First-principles data

[r2SCAN+rVV10] clean NiSi(010) (Pnma setting, b the shortest axis), surface Ni atom (bonded to 6 Si, and to Co of the adsorbate; 1.4 Å below the adsorbate-free surface's top heavy atom) beside intact adsorbed CoCp(CO)2, coverage 0.89 per nm² (remark: the thin slab distorts; the surface is metastable, as it has a lower form; partly dissociated, with a bond stretched by over 18%; a bond of the surface opens): min. Ni-Si bond distance = 2.29 Å, longest Ni–Si bond length = 2.46 Å, Ni–Co bond length to the adsorbate = 2.70 Å